Simulation summary

r2SCAN+rVV10 run on ruthenium(0001) carrying a quarter monolayer of oxygen in hcp hollows, (2×2), band of the antisymmetric deformation of CH3 bonded to N (mixed with the antisymmetric deformation of CH3 bonded to Si; the 2nd highest in wavenumber of 3 such; 2 modes per cell) at the reacting site after the step SiMe3(NMe2) → SiMe3* + NMe2*, A_cell = 1.0 nm² (remark: such values missed their lab check in r2SCAN+rVV10; the product may have lower forms) finished: mean harmonic wavenumber weighted by IR intensity = 1470 cm^-1, ω_harm (D in place of H) = 1063 cm^-1